formula, symmetry, method, excess enthalpy over a mechanical mixture of R3 Bi₂ScAlO₆ and R3 La₂ScAlO₆ [meV per atom]
AlScBiLaO₆, "R3, No. 146", LDA, 8.873